At the PBE level, SnGe2O6 (space group C222) (P = 5 GPa) (remark: doubtful) shows a hole effective mass (harmonic mean over directions) of 3.244 m_0.